{"compound": "adlayer of NH on the Si termination of Mo5Si3(110)", "system": "A = 1.01 nm²", "method": "r2SCAN+rVV10//rev-vdW-DF2", "remark": "not checked against measurements; the surface itself rearranges", "average formation energy per adsorbate at a coverage of 11.9 nm⁻², relative to gas-phase NH3 and H2 [eV]": -0.35, "average formation energy per adsorbate at a coverage of 13.9 nm⁻², relative to gas-phase NH3 and H2 [eV]": -0.22, "average formation energy per adsorbate at a coverage of 16.9 nm⁻², relative to gas-phase NH3 and H2 [eV]": -0.08}